Calculated properties

1. MoReS2Te2 (Imm2), Bi substituting for Re, 1 in 4: PET-OMat-S (machine-learned potential) substitution energy 2.6 eV
2. 2H-WSSe, isolated sheet, layer count 1: PBE+D3(BJ) (remark: doubtful) EA 3.2 eV
3. GeSiCSn (No. 156), neutral missing Sn atom, supercell size: 36 atoms, reference: pure elements: LDA ΔE_f 3.5 eV
4. FeSi(10-10) surface (No. 194), 7.2 Å thick: PBE surface energy 1.6 J m⁻²
5. K3NaTe2 (No. 115): PBE speed of sound (shear waves, polycrystal) 1.548 km s⁻¹, elastic-constant Debye temperature T_D 147.4 K
6. sulvanite-type Cu3NbS4, neutral Cu antisite on the Nb site, supercell of 32 atoms: PBEsol average outward displacement of the defect's nearest neighbors -0.046 angstrom, max. displacement of host atoms 0.069 angstrom
7. CoPt2Ni (Pmmm), (110) surface, 8.7 Å film: PBE work function φ 5.2 eV
8. zinc blende AlAs, neutral missing As atom, supercell of 32 atoms: PBE average outward displacement of the defect's nearest neighbors -0.222 angstrom, max. displacement of host atoms 0.222 angstrom
9. WO3 (No. 129), N replacing O (next to 1 W), 1 out of 24: PBE total spin moment m_s of the cell 1 μB, highest spin moment of any atom 0.367 μB
10. GeO2 (No. 96): HSE06 theoretical lowest direct band-gap energy E_dir 5.115 eV; vs observed: GeO2 (rutile, P42/mnm): band gap = 4.68 eV
11. LiNbO3-type LiTaO3, neutral Li antisite on the Ta site, supercell of 40 atoms: PBE average outward displacement of the defect's nearest neighbors 0.099 angstrom, max. displacement of host atoms 0.332 angstrom
12. L12 PdCu3: PBE (remark: doubtful: it includes the strain energy of another functional's geometry) E_f -0.1 eV per atom
13. Bi3SbSe6, neutral Bi vacancy (site 2 of 3) in a sheet, 20-atom cell: TPSS (remark: doubtful) work function φ 6.1 eV
14. Tl6Al4Ga2S3Se9 (Cm): PBE+D3(BJ) crystal density 5.869 g/cm^3, nearest-neighbor distance averaged over all atoms 2.547 angstrom, lattice constant a 6.727 angstrom, lattice parameter b 11.65 angstrom, c 16.46 angstrom, conventional unit-cell parameter β 90.03 deg
15. rutile TiO2 (P42/mnm), (110) surface, 12.9 Å film: r2SCAN EA 5.3 eV; vs observed: TiO2 (rutile, P42/mnm): electron affinity = 4 eV (single crystal, vacuum-reduced n-type, derived using Au work function 4.9 eV, Au Schottky barrier height)
16. ellisite (Tl3AsS3): PBEsol ω_max(Γ) of the simulation cell 343.0 cm⁻¹
17. Si5GeN8 (No. 9): r2SCAN lattice constant a 7.806 angstrom, lattice parameter b 13.56 angstrom, c 5.675 angstrom, conventional unit-cell parameter β 90.60 deg
18. IrPtSi2(010) surface (No. 26), 12.0 Å thick: optB88-vdW (remark: doubtful) D(E) averaged from about 0.2 eV below to about 0.2 eV above E_F 0.196 states/eV per atom
19. MnP-type PtSi, Ga replacing Si, 25% Ga doping: revPBE D(E) averaged from about 0.4 eV below to about 0.4 eV above E_F 0.213 states/eV per atom
20. K4CdP2 (No. 166): PBEsol B_0 18 GPa
21. TaNbC2, (10-10)-oriented film, roughly 8 Å in thickness, outermost C sites occupied by P: PBEsol D(E) averaged from about 0.2 eV below to about 0.2 eV above E_F 0.678 states/eV per atom
22. zinc-blende HgSe (F-43m), (110) surface, 11.1 Å film: HSE06+D3(BJ) EA 4.9 eV
23. Ru2GaBi (No. 4): r2SCAN D(E) averaged from about 0.2 eV below to about 0.2 eV above E_F 0.630 states/eV per atom
24. In2SbAs (No. 115): SevenNet-l3i5 (machine-learned potential) cell volume per atom 33 Å³/atom
25. W2GeSi3 (No. 38): PET-OMat-S (machine-learned potential) B_0 203 GPa
26. CuAl2O4 spinel: LDA (remark: doubtful) D(E) averaged from about 0.4 eV below to about 0.4 eV above E_F 0.413 states/eV per atom, spin polarisation in the vicinity of the Fermi level -94.96 %
27. Sc3InAlN5(110) surface (No. 107), 6.6 Å thick: LDA surface energy 1.2 J m⁻²
28. WTi3O8 (No. 65), Ta replacing Ti (site 1 of 2), 1 out of 6: PBEsol lattice constant a 6.579 angstrom, lattice parameter b 6.740 angstrom, c 5.846 angstrom, doped-site bond distance d_avg, averaged over the 6 nearest neighbours 2.000 angstrom, relative change in mean atomic volume 1.660 %
29. KAlF4, (100)-oriented film, ≈7-Å-thick layer, indices in the ordered crystal's lattice basis: HSEsol EA 2.2 eV
30. TaWN2 (No. 25), neutral W antisite on the Ta site, supercell size: 32 atoms, reference: pure elements: PBEsol ΔE_f 2.1 eV
31. W4GeSi7 (No. 38), As replacing Si (site 3 of 5), 1 out of 14: PBEsol D(E) averaged from about 0.4 eV below to about 0.4 eV above E_F 0.189 states/eV per atom
32. In2SeS, isolated sheet: HSE06 theoretical E_g 2.7 eV